Computed values

formula	symmetry	system	method	calculated E_g (direct) [eV]
LiBSe2	I-42d	-	r2SCAN	2.401
MgSc2SiN4	I-42m	-	HSE06	4.107
GeIBr2	C2/m	P = 1 GPa	GW (G0W0@r²SCAN)	4.553
BaBe2CdB2O6F2	P-3	using the BaBe2ZnB2O6F2 cell parameters	HSE06	6.917